At the DFT (r2SCAN) level, an O atom (bonded to 1 In, 1 Ga and 1 Zn; 3.87 Å from the defect) at an O vacancy with one H 2.4 Å away (charge -1; as H on metal; the missing O was bonded to 3 Ga; the metals nearest to the vacant site are Ga at 1.4 Å, Zn at 2.0 Å, Ga at 2.3 Å, Zn at 3.0 Å and Ga at 3.2 Å) in amorphous In-Ga-Zn-O (In:Ga:Zn = 1:2:1) (remark: not checked against measurements; a learned potential made the glass; metals trap two of the electrons, and in HSE06 such forms are almost never as stable as charge +1; without the cell's charged background, about 0.2 eV higher per unit of positive charge; with the core hole its sign may differ) shows an initial-state O 1s core-level binding energy shift relative to the O average in the defect-free film of -0.71 eV and an initial-state ΔBE(O 1s) vs. the same atom without the defect of -0.01 eV.

At the DFT (r2SCAN) level, an O atom (bonded to 4 In; 2.84 Å from the defect) at an O vacancy (charge +2; the missing O was bonded to 3 In and 1 Zn; nearest metals In at 2.3 Å, In at 2.5 Å, In at 2.6 Å, In at 2.8 Å and Zn at 2.9 Å) in amorphous In-Zn oxide (In:Zn = 2:1) (remark: not checked against measurements; a learned potential made the glass; includes a lasting rearrangement of the glass; without the cell's charged background, about 0.2 eV higher per unit of positive charge; with the core hole its sign may differ) shows an initial-state O 1s core-level binding energy shift relative to the O average in the defect-free film of -0.14 eV and an initial-state ΔBE(O 1s) vs. the same atom without the defect of 0.03 eV.